Q: What does HISS give for a single Cl-for-O substitution in an amorphous oxide with cation composition In:Ga:Zn = 1:4:1 (at an O site originally bonded to Zn at 1.96 Å, Zn at 1.98 Å, Ga at 2.02 Å, In at 2.17 Å) (remark: a learned potential made the glass; not checked against measurements; one site in one model)?
A: The Fermi level, counted upwards from the conduction band minimum, at which the ion takes two electrons and parts into a neutral O vacancy and a distant ion (charge +1) is 0.06 eV.